PdSi (space group P4/nmm) / AM05 / density of states within about 0.4 eV of the Fermi energy 0.264 states/eV per atom
ZnCd2S2Te (space group P3m1), neutral Cd vacancy (V_Cd) (site 1 of 4), calculated in a cell of 36 atoms / DSH / computed ε(lowest unoccupied) − ε(highest occupied) 0.000 eV
Zn3MgSe2Te2 (space group Pmm2) / HSE06 / computed E_gap 2.10 eV
Ti5Mn4Co (space group P4/mmm), (110) surface, 6.2 Å film / r²SCAN (remark: doubtful) / vacuum work function 4.43 eV
IrRh2In4 intermetallic, slab model of the (10-11) surface, ~8 Å thick, indexed on the ordered crystal's axes / LDA / density of states within about 0.2 eV of the Fermi energy 0.645 states/eV per atom
Al2SeSTe (space group Cc) / B1WC / V/N 26.2 Å³/atom
Co2Pt2Ni3 (space group P-1) / MACE-MPA-0 (machine-learned potential) / V/N 12.5 Å³/atom
Ti2Pt3Pd3 intermetallic (space group P63/mmc), neutral Pt on the Pd site (Pt_Pd), calculated in a cell of 48 atoms / PBEsol / density of states within about 0.4 eV of the Fermi energy 0.406 states/eV per atom